First-principles data

PBEsol gives Mn₂IrRh₂PtAl₂ [P-4m2] a lattice constant a of 4.246 Å, a lattice constant c of 6.018 Å, a density of 11.59 g/cm³, a mean distance to the nearest neighbour of 2.591 Å and a mean distance from Al to its 14 nearest neighbours of 2.775 Å. r²SCAN gives Al substituting for Si (3-fold site) in Sc3Cu4Si4 [C2/m] (1 in 12) a lattice constant a of 7.535 Å, a lattice constant b of 13.06 Å, a lattice constant c of 3.947 Å, a mean distance from the doped site to its 3 nearest neighbours of 2.434 Å and a change in volume per atom of 0.859 %.